DFT results

| crystal | case | functional | result |
|---|---|---|---|
| the product complex of the gas-phase protolysis AlCl2F + HF → AlClF2 + HCl | singlet | ωB97X-D3(BJ) | Al-Cl bond length (bond that breaks during the reaction) 2.48 Å; Mayer bond order of the reaction's scissile Al–Cl bond 0.42; H-F bond length (bond that breaks during the reaction) 2.50 Å; Mayer bond order of the reaction's scissile H–F bond 0.00; Al–F distance (bond formed in the reaction) 1.66 Å; bond order (Mayer) of the Al–F bond formed on going from reactants to products 1.07 |
| an intermediate of the gas-phase ligand exchange SnCl2 + AlI3 → SnClI + AlClI2 | singlet, with both the old and the new bonds | ωB97X-D3(BJ) | Al–Cl distance (bond formed in the reaction) 2.23 Å; bond order (Mayer) of the Al–Cl bond formed on going from reactants to products 0.77 |
| the reactant complex of the gas-phase protolysis Al(NH2)2Cl + NH3 → Al(NH2)3 + HCl | singlet | ωB97X-D3(BJ) | Al-Cl bond length (bond that breaks during the reaction) 2.15 Å; Mayer bond order of the reaction's scissile Al–Cl bond 1.05; H-N bond length (bond that breaks during the reaction) 1.02 Å; Mayer bond order of the reaction's scissile H–N bond 0.96; Al–N distance (bond formed in the reaction) 2.03 Å; bond order (Mayer) of the Al–N bond formed on going from reactants to products 0.55 |